Calculated properties

* reaction Al(Me-amd)(CH3)2* → Al(Me-amd)(CH3)* + CH3* on Al-terminated θ-CuAl2(001), Me-amd: N,N'-dimethylacetamidinate: harmonic transition-state theory on RPBE//rev-vdW-DF2 (remark: no saddle, as the path falls straight to the products) log10 of the forward rate constant in s⁻¹ at 200 °C 6.4, log10 of the forward rate constant in s⁻¹ at 300 °C 7.3, log10 of the forward rate constant in s⁻¹ at 400 °C 7.9, log10 kb (s⁻¹ per site, unit coverages) at 300 °C 3.7, base-10 logarithm of the reactive sticking coefficient at 300 °C -14.7
* non-crystalline HfO2 carrying 6.7 OH per nm² of surface, O atom (bonded to H and C, and to Hf of the surface) of intact adsorbed CF3COOH, adsorption density 0.84 nm⁻²: r2SCAN on r2SCAN+rVV10 geometries (remark: one small patch, and a learned potential made the glass; at best metastable, as a reacted form is lower; a bond of the surface opens) ground-state Bader charge of O -1.18 e, final-state Bader charge of O, including the core-hole charge -0.89 e, number of electrons gained by the adsorbate on core-hole formation from Bader analysis, which overestimates the charge transfer 0.25
* NH2/NH-terminated a-Si3N4 (4.3 NH2 nm⁻², 4.3 NH nm⁻²), Hf atom (bonded to 4 N, and to N of the surface) of intact adsorbed Hf(NMe2)4, adsorption density 0.86 nm⁻²: PBEsol ΔSCF on r2SCAN+rVV10 geometries (remark: its lab check passed, but had no case like this; one small patch, and a learned potential made the glass; the surface is metastable, as it has a lower form; its calibration, in a metal, may not carry over; a bond of the surface opens; less sure for a transition metal in a compound) Hf 4f7/2 core-level binding energy (CLBE, from the surface's pre-adsorption vacuum level, aligned to one measured peak) 19.73 eV
* the gas-phase dissociative ionization e⁻ + BCl3(NH3) → BCl2(NH3)⁺ + Cl + 2 e⁻: PBE0-D3(BJ)//ωB97X-D3(BJ) (remark: not checked against measurements) thermochemical threshold at 0 K 10.53 eV